Al4PAs3 [P-4m2], Cd substituting for Al (next to 4 As), 1 in 16 by mBEEF (remark: doubtful: it includes the strain energy of another functional's geometry) → substitution energy 1.92 eV
TaAu<sub>4</sub> [C2/m, no. 12], Ta-site vanadium, 1 out of 6 by DFT-r2SCAN (remark: doubtful: it includes the strain energy of another functional's geometry) → substitution energy -0.90 eV
A15 trimolybdenum silicide, Rh<sub>Mo</sub>, 1 out of 24 by r2SCAN+D3(BJ)-ATM+SOC → substitution energy 0.78 eV
NbMo<sub>3</sub>S<sub>2</sub>Se<sub>6</sub> [P-6m2, no. 187], As<sub>Se</sub> (site 3 of 3), 1 out of 18 by GAM (remark: doubtful: it includes the strain energy of another functional's geometry) → substitution energy 1.34 eV
PtAuAl<sub>4</sub> [P4/mmm, no. 123], Pb<sub>Al</sub>, 1 out of 16 by DFT-r2SCAN (remark: doubtful) → substitution energy 1.78 eV
Zr3RuRh2 [P-3m1], Ti substituting for Zr (next to 5 Rh and 3 Ru), 1 in 18 by DFT-HSE06 → substitution energy 0.19 eV
V<sub>6</sub>RhCo [Pm-3, no. 200], Ni<sub>Co</sub>, 1 out of 4 by DFT-PBEsol → substitution energy 0.14 eV
molybdenum monophosphide (MoP) [P3m1, no. 156], Zr<sub>Mo</sub>, 1 out of 18 by DFT-HSE06 → substitution energy -0.70 eV